formula, space group, system, functional, remark, result, measured
hexagonal C1 Si5, P-6m2, "Sb(Si) center (site 5 of 5), site fraction 1/30", PBEsol, -, density of states within about 0.4 eV of the Fermi level 0.184 states/eV per atom, -
Hf1 Se2, -, "I(Se) center in a sheet, in-plane biaxial strain ε = -0.8%, substitution fraction 1/24", LDA, -, calculated widest gap near the Fermi level 0.388 eV; calculated gap between filled and empty levels 0.000 eV, -
tetragonal Hf2 Si1, I4/mcm, "Va(Si)^0 center, 24-atom cell, Si-rich growth conditions", LDA, -, formation energy 3.9 eV, -
cubic SrTaO3, -, "Sr(Ta)^0 center, calculated in a cell of 40 atoms", LAK, doubtful, density of states within about 0.4 eV of the Fermi level 0.209 states/eV per atom, -
orthorhombic Mo1 Ti1, Cmme, "(010) facet, slab thickness = 4.5 Å", LDA, -, density of states within about 0.2 eV of the Fermi level 1.723 states/eV per atom, -
trigonal Cd1 S6 Zn5, P3m1, "Va(S)^0 center (site 2 of 6), 48-atom simulation cell, with respect to the elemental phases", PBE+D3(BJ), doubtful: it includes the strain energy of another functional's geometry, formation energy 3.7 eV, -
trigonal Ge3 Si1 Sn2, P3m1, "(11-20) facet, 4.2 Å slab, dangling bonds saturated with H", PBEsol, -, ionization potential 4.9 eV, -
GaAlAs2, Pmn21, "(100) surface, 4.1 Å film", LDA, -, ionization potential 5.7 eV, -
FeCr2S4, I41/amd, "Co substituting for Cr, 1 in 8", rev-vdW-DF2, -, density of states within about 0.4 eV of the Fermi level 0.561 states/eV per atom; spin polarisation near the Fermi level 64.97 %; net spin moment of the cell 5.436 μB; largest spin moment on one atom 2.728 μB, -
galena (PbS), -, "Va(S)^0 center, 32-atom cell, Pb-rich growth conditions", PBE, doubtful: it includes the strain energy of another functional's geometry, formation energy 0.9 eV, -
rhombohedral Bi1 Li2 Nb1 O6, R3, -, PBE, -, formation energy -1.8 eV/atom, -
trigonal Al2 Ga1 Sb3, P3m1, "(11-20) facet, slab thickness = 6.6 Å", PBE, doubtful: the gap is so narrow that the bands may be crossed or inverted, calculated band gap 0.1 eV, -
orthorhombic Nb1 Si4 Ti1, F222, "(110) facet, slab thickness = 6.2 Å", r2SCAN, -, work function 4.2 eV, -
zinc-blende CdO, -, "(110) facet, slab thickness = 14.2 Å", MACE-MPA-0 (machine-learned potential), -, surface energy 0.7 J/m2, "CdO (Fm-3m): mean surface energy = 0.5 J/m² (rough surface enthalpy from heat of dissolution of powder, heat of solution calorimetry)"
rhombohedral Cl1 H1 Li2, R-3m, "(11-20) facet, slab thickness = 15.0 Å", PW91, doubtful: it includes the strain energy of another functional's geometry, surface energy 0.2 J/m2, -
rhombohedral Ni3 O6 Te1, R3, "O(i)^0 center, calculated in a cell of 40 atoms", PBEsol, -, largest shift of a host atom 0.729 Å, -